Computed values

1. NbFCl₂⁺ formation from gas-phase NbF₂Cl₂ (e⁻ + NbF₂Cl₂ → NbFCl₂⁺ + F + 2e⁻): CCSD(T)//ωB97X-D3(BJ) (remark: not checked against measurements) reaction threshold energy from thermochemistry at 0 K 13.74 eV
2. Si₀.₅Ge₀.₅(100) 2×1 with a single H bonded to each dimer atom, etch step (*Si)2(*SiH)GeH + H2O2(g) → (*Si)(*SiH)GeH(OH) + *Si(OH) (H2O2 breaking the Ge-Si back bond), bonded neighbors of one Ge in the initial state: H (1.54 Å), Si (2.40 Å), Si (2.41 Å), Si (2.44 Å), lateral cell area 1.22 nm²: RPBE//r2SCAN+rVV10 (remark: not checked against measurements; one random arrangement of the alloy) initial-state adsorption energy E_ads (negative values indicate binding) 0.13 eV, ΔE from the separated reactants to the product -2.69 eV
3. unsupported ultrathin film of rutile-phase TiO₂ (P42/mnm) consisting of 6 cation planes parallel to (100), double-sided adsorption, 1 H₂O per side per (2×2) cell of 54 Å²: one-shot HSE06 on r2SCAN+rVV10 orbitals and geometries (remark: not checked against measurements; sensitive to the arrangement of H; one-shot gaps come out too wide in this compound; the k-mesh can miss a band edge) electron affinity χ (two-surface average) 4.13 eV, calculated E_gap (counting any surface states) 4.15 eV
4. HfCl4 adsorbed on θ-TaN(0001), with a full layer of NH in the places of the next N, coverage 1.12 per nm², intact: RPA@PBEsol//r2SCAN+rVV10 (remark: not checked against measurements; an idealized termination) adsorption energy E_ads (negative = exothermic) -1.25 eV
5. amorphous InGaZnO_x (In/Ga/Zn molar ratio 3/1/2), In atom (neighbours O at 2.10, 2.11, 2.14, 2.19 and 2.33 Å; nearest metal Zn at 2.90 Å; 1.91 Å from the defect) at an O vacancy (charge +1; the missing O was bonded to 2 In, 1 Ga and 1 Zn; nearest metals In at 1.7 Å, In at 1.9 Å, Ga at 2.2 Å, Zn at 3.0 Å and Ga at 3.4 Å): LAK on r2SCAN geometries (remark: a learned potential made the glass; it may ionize in a larger cell; this form is never the stable one in HSE06) s-channel spin population in the atom's projector augmented-wave sphere 0.032 electrons, p-projected spin density integrated over the atomic PAW sphere 0.040 electrons, d-orbital spin population in the atom's PAW sphere 0.011 electrons
6. clean Ru(0001) surface, (cyclopentadienyl)trimethoxohafnium adsorbed, lateral cell area: 1.01 nm²: transition-state theory on optB88-vdW//r2SCAN+rVV10 (remark: not checked against measurements) Arrhenius activation energy for molecular desorption (250 °C) 2.40 eV, decadic logarithm of the molecular desorption rate constant in s⁻¹ at 150 °C -5.7, decadic logarithm of the molecular desorption rate constant in s⁻¹ at 250 °C -0.2, decadic logarithm of the molecular desorption rate constant in s⁻¹ at 350 °C 3.5, decadic logarithm of the molecular desorption rate constant in s⁻¹ at 450 °C 6.1
7. non-crystalline InGaZnO₄ formed by cooling at 3 kelvin per picosecond, Zn atom (bonded to 5 O; 2.30 Å from the defect) at interstitial H (charge -1; as a hydroxyl; nearest metals Zn at 2.3 Å, Ga at 2.3 Å, In at 2.5 Å, Ga at 2.8 Å and In at 2.8 Å): r²SCAN (remark: not checked against measurements; a learned potential made the glass; it may ionize in a larger cell; metals trap two of the electrons, and in HSE06 such forms are almost never as stable as charge +1; without the cell's charged background, about 0.2 eV higher per unit of positive charge; with the core hole its sign may differ) initial-state contribution to the Zn 1s binding energy shift from the average over Zn atoms in the defect-free film 0.23 eV, defect-induced initial-state shift in the Zn 1s binding energy of the same atom -0.15 eV
8. an isolated pair of neutral Ne and Na atoms, lowest electronic state found, relative to the separate atoms: scalar-relativistic PBE0 (remark: not checked against measurements) E_int at R = 2.4 Å 0.139 eV, E_int at R = 2.6 Å 0.093 eV, E_int at R = 2.8 Å 0.063 eV
9. layered hexagonal (held flat) AlN with La on 8.33% of the cation sites, with the dopants filling whole columns along c, stress-free, Al44La4N48 cell: HSE06 on r2SCAN+rVV10 geometries (remark: not checked against measurements) ΔE relative to wurtzite 293.2 meV per formula unit
10. hydrogen interstitial (H_i) in a-In-Ga-Zn-O with In:Ga:Zn = 3:1:1, average over sites: DD-PBE0 (remark: a learned potential made the glass; not checked against measurements) lowest barrier for a single proton hop to another O in the +1 charge state 0.63 eV
11. non-crystalline HfO₂ carrying 6.7 OH per nm² of surface, O atom (bonded to C, and to 2 Hf of the surface) of intact adsorbed MeCHO, θ = 0.84 nm⁻²: HSE06 ΔSCF on r2SCAN+rVV10 geometries (remark: its lab check passed, but had no case like this; one small patch, and a learned potential made the glass; a bond of the surface opens) O 1s XPS binding energy referred to the vacuum level of the surface before adsorption and calibrated to a single measured peak 535.93 eV, XPS chemical shift of O 1s from the substrate component 1.58 eV
12. bare (100) surface of TiN, ordered monolayer of the thiol C12H26S (R-SH → RS* + ½ H2, R = dodecyl), 2-molecule cell, 3.2 molecules/nm²: r2SCAN+rVV10 on rev-vdW-DF2 geometries (remark: not checked against measurements) energy change per molecule on reaction of the gas with the uncoated surface (negative if energy is released) -2.27 eV, WF of the uncoated surface 2.79 eV
13. 4H-silicon carbide, point defect Be_C, quasi-cubic C site, spin moment 1 μB in charge state +3 and 0 μB in charge state +2: r2SCAN + one-dimensional multiphonon theory with HSE06 coupling (remark: it has rearranged away from the named sites; a lower electronic state was found; from an extrapolated curve; other routes probably dominate; such values missed their lab check badly, and real capture can be far faster) σn (direct multiphonon, 300 K, q = +3) 1.4e-20 cm²
14. gas-phase dissociative ionization e⁻ + Ru(allyl)Br(CO)3 → RuBr(CO)3 + allyl⁺ + 2 e⁻: ωB97M-V//ωB97X-D3(BJ) (remark: not checked against measurements) reaction threshold energy from thermochemistry at 0 K 10.55 eV
15. methylated a-SiO₂ (SiOCH model) with 2.8 Si-CH₃ and 1.4 OH per nm², reaction O-H* + SiH3(nBu) → O-SiH2(nBu)* + H2 (SiH3(nBu) = butylsilane), lateral cell area 1.45 nm², under 10 Pa of gas: transition-state theory on optB88-vdW//r2SCAN+rVV10 (remark: r2SCAN+rVV10 missed its lab check on sticking probabilities; one patch of a glass that a learned potential made; the slab may have a lower form) log10 of the net rate per site in s⁻¹ at 150 °C, ignoring competing reactions -10.9, log10 of the net rate per site in s⁻¹ at 250 °C, ignoring competing reactions -9.1, log10 of the net rate per site in s⁻¹ at 350 °C, ignoring competing reactions -7.9, log10 of the net rate per site in s⁻¹ at 450 °C, ignoring competing reactions -7.0
16. clean (2 × 1) Si(001) surface, band of the C-H stretch of CH bonded to three Si (one mode per cell) at the reacting site after the step PH3(g) → PH2* + H* (at the two atoms of one dimer (bare Si and bare C)), lateral cell size 2.4 nm²: GGA-PBEsol (remark: not checked against measurements; the product may have lower forms) IR intensity per cell with the field normal to the surface 0.3 km/mol